DFT results

Crystal	Space group	System	Method	Remark	Result
X1-LSO	-	Lu-site Hf (HfLu) (site 2 of 2), substituted fraction x = 1/8	PBEsol	-	cell length a 8.978 Å; unit-cell parameter b 6.626 Å; cell length c 6.573 Å; avg. dopant–NN distance (7 neighbors) 2.217 Å; change in cell volume per atom -0.424 %
monoclinic Ag₂CuNiO₄	P2/m, monoclinic	Ni-site Pt (PtNi), substituted fraction x = 1/4	PBEsol	-	substitutional energy 0.75 eV
Mg2TeCl2	R-3m	-	HSE06+D3(BJ)	-	theoretical width of the largest electronic gap close to EF 2.003 eV; theoretical highest occupied to lowest unoccupied eigenvalue gap 2.003 eV
K3Ba6Bi2SbO3	C2/m	-	PBEsol	-	enthalpy of formation -1.52 eV atom⁻¹
tetragonal Co₄Fe₅Ni(101) surface	P4/m, tetragonal	10.3 Å thick	r2SCAN+rVV10	doubtful: it includes the strain energy of another functional's geometry	surface formation energy 3.08 J/m²
rhombohedral Se₂Y₃(10-10) surface	R-3c, rhombohedral	7.9 Å thick	HSE06	-	work function 3.03 eV
rhombohedral Ni₇Ti₆	R-3m, rhombohedral	neutral Ti-site vacancy (VTi) (15-fold site), 52-atom cell, Ti-rich growth conditions	PET-MAD-S 1.6 (machine-learned potential)	-	defect formation enthalpy ΔHf 2.89 eV
Zr3RuRh2	P4/mmm	neutral Zr vacancy (next to 8 Rh), 24-atom cell	PBEsol	-	DOS near EF (about ±0.4 eV) 0.696 states/eV per atom